First-principles data

r2SCAN+rVV10 predicts that CdF₈H₂Pd in C2/m, #12 has a calculated direct band gap of 2.55 eV.
r2SCAN meta-GGA gives GaPt₃ in P4/mbm, #127 a Pt 5d orbital occupancy per atom of 8.9, a normalized first moment of the occupied Pt 5d projected density of states about EF of -3.40 eV, a Ga 4s orbital occupancy per atom of 1.2, a normalized first moment of the occupied Ga 4s projected density of states about EF of -7.20 eV, a Ga 4p orbital occupancy per atom of 2.1 and a normalized first moment of the occupied Ga 4p projected density of states about EF of -4.91 eV.
r2SCAN meta-GGA gives O₈Pt₃Sr₂ in C2/m, #12 an electric field gradient (EFG) Vzz at strontium nuclei of -8.62 ×10²¹ V/m², an electric field gradient asymmetry η at the strontium nucleus of 0.04, a magnitude of the Sr quadrupole coupling constant of 63.6 MHz and a maximum strontium nuclear quadrupole resonance (NQR) frequency of 10.6 MHz.
r2SCAN meta-GGA predicts that yttrium diselenide in P4/nmm, #129 has a formation energy per atom of -1.79 eV per atom.
r2SCAN shifted to the HSE06 gap predicts that potassium hexafluoroiridate(IV) in P-3m1, #164 has a long-wavelength refractive index of 1.59, an electronic contribution to the dielectric constant of 2.53, a 589 nm refractive index of 1.64, a birefringence in the long-wavelength limit of 0.047, a birefringence at 589 nm of 0.132 and a threshold energy for direct absorption of 1 per micrometer of 2.21 eV.
r2SCAN meta-GGA gives IrNiP in F-43m, #216 a bare Drude plasma energy of 6.00 eV, a lowest plasmon excitation energy of 22.46 eV, a negative of the ratio of the real to the imaginary part of the permittivity at 633 nm of 0.42, a total solar absorptance of an opaque surface of 38 %, a luminous transmittance T_lum for a 10 nm thin film of 31 % and a mean ε2 over 800–2500 nm (interband only, no Drude term) of 31.
HSE06 hybrid DFT predicts that MoN₂OSr in Pmc2₁, #26 has a calculated direct band gap of 1.77 eV and a calculated band gap with SOC of 1.41 eV.
r2SCAN meta-GGA predicts that As₂O₈Pd₃ in P-1, #2 has a single-crystal elastic constant C45 of -11.1 GPa, a single-crystal elastic constant C46 of 13.9 GPa and a single-crystal elastic constant C56 of -18.7 GPa.
r2SCAN meta-GGA predicts that B₂CeIr₂ in Fddd, #70 has an interband imaginary permittivity ε″ at 0.5 eV of 48, an interband imaginary permittivity ε″ at 0.75 eV of 29, an interband imaginary permittivity ε″ at 1 eV of 20, an interband imaginary permittivity ε″ at 1.25 eV of 15, an interband imaginary permittivity ε″ at 1.5 eV of 13 and an interband imaginary permittivity ε″ at 2 eV of 11.
HSE06 hybrid DFT gives K₃O₂Pd in Pnnm, #58 a calculated direct band gap of 1.88 eV.
r2SCAN+rVV10 gives Cl₂HPa in P6₃/mmc, #194 an interband imaginary permittivity ε″ at 0.5 eV of 8.0, an interband imaginary permittivity ε″ at 0.75 eV of 11, an interband imaginary permittivity ε″ at 1 eV of 18, an interband imaginary permittivity ε″ at 1.25 eV of 5.4, an interband imaginary permittivity ε″ at 1.5 eV of 2.7 and an interband imaginary permittivity ε″ at 2 eV of 1.2.
r2SCAN meta-GGA gives Hf₃Lu₄O₁₂ in P-1, #2 a B/G of 2.22, a speed of longitudinal sound waves of 5.46 km s⁻¹, a vt of 2.90 km s⁻¹, a mean sound velocity vm of 3.24 km s⁻¹, a ΘD of 414 K and an amorphous limit of the lattice thermal conductivity of 1.2 W/m·K.